compound & space group & method & highest polar longitudinal optical phonon frequency [1/cm] \\
\hline
AgIn5S8 & F-43m & DFT-r2SCAN & 330 \\
Cu$_2$P$_7$ & C2/m & DFT-r2SCAN & 495 \\
PtGeSeS$_2$ & C2/m & r2SCAN and r2SCAN+rVV10 & 415 \\
Al$_2$AsP & P$\bar{4}$m2 & DFT-r2SCAN & 462 \\
Cs2U2O7 & C2/m & DFT-r2SCAN & 874 \\
inverse trirutile Cr$_2$MoO$_6$ & - & r2SCAN+U and HSE06 & 804 \\
Ba$_5$TeS$_4$ & C2/m & r2SCAN and r2SCAN+rVV10 & 242 \\
yttrium thiophosphate & I4$_1$/acd & DFT-r2SCAN & 602 \\
LiGeTaO5 & P21/c & DFT-r2SCAN & 971 \\
C$_4$H$_8$BNaO$_4$ & C2/c & r2SCAN and r2SCAN+rVV10 & 3077 \\
lithium orthoarsenate & Pmn2$_1$ & DFT-r2SCAN & 899 \\
Ba2GeO2S2 & P21/m & DFT-r2SCAN & 715 \\
CdZnO$_2$ & P$\bar{4}$m2 & DFT-r2SCAN & 500 \\
wurtzite lanthanum mononitride & P6$_3$mc & DFT-r2SCAN & 539 \\
Zn$_2$B$_2$O$_5$ & P$\bar{1}$ & DFT-r2SCAN & 1538 \\
MgV$_4$O$_9$ & P4/n & r2SCAN+U and HSE06 & 1078 \\